Computed values

Formula	Symmetry	Functional	Bulk modulus [GPa]
orthorhombic PtNiGeSi	Pmn2₁	SevenNet-0 (machine-learned potential)	140